Computed values

tetragonal zirconia, Mo replacing Zr, sublattice concentration 1/8 by GW (G₀W₀@r2SCAN) → computed widest band gap in the vicinity of the Fermi level 3.220 eV, computed ε(lowest unoccupied) − ε(highest occupied) 3.220 eV [measured: undoped ZrO2 (tetragonal, P42/nmc): band gap = 5.8 eV]
orthorhombic AgHS (Aem2, no. 39) by LDA → computed widest band gap in the vicinity of the Fermi level 1.663 eV, computed ε(lowest unoccupied) − ε(highest occupied) 1.663 eV
monoclinic IrSnSe (P2₁/c, no. 14), Bi replacing Sn, sublattice concentration 1/12 by HSE06 → computed widest band gap in the vicinity of the Fermi level 0.687 eV, computed ε(lowest unoccupied) − ε(highest occupied) 0.000 eV
monoclinic Ba₇Sb₄O (C2/m, no. 12) by r2SCAN → computed widest band gap in the vicinity of the Fermi level 1.293 eV, computed ε(lowest unoccupied) − ε(highest occupied) 1.293 eV
rhombohedral Ca₃Gd₄O₉ (R3, no. 146), In replacing Ca (site 3 of 3), sublattice concentration 1/6 by HSE06 → computed widest band gap in the vicinity of the Fermi level 2.006 eV, computed ε(lowest unoccupied) − ε(highest occupied) 0.774 eV, largest atomic spin magnetic moment 6.924 μ_B
orthorhombic BaGa₄O₇ (Pmn2₁, no. 31) by HSEsol → computed widest band gap in the vicinity of the Fermi level 4.631 eV, computed ε(lowest unoccupied) − ε(highest occupied) 4.631 eV
triclinic Sr₄Zr₄O₁₁ (P1, no. 1), neutral Sr vacancy (site 1 of 4), supercell of 38 atoms by HSE06 → computed widest band gap in the vicinity of the Fermi level 2.082 eV, computed ε(lowest unoccupied) − ε(highest occupied) 1.086 eV, net μ_spin per cell 2 μ_B, largest atomic spin magnetic moment 0.048 μ_B
RaMnTeO6 (P312), neutral Xe interstitial, 27-atom cell by sX-LDA → computed widest band gap in the vicinity of the Fermi level 1.040 eV, computed ε(lowest unoccupied) − ε(highest occupied) 1.040 eV, net μ_spin per cell 9 μ_B, largest atomic spin magnetic moment 3.670 μ_B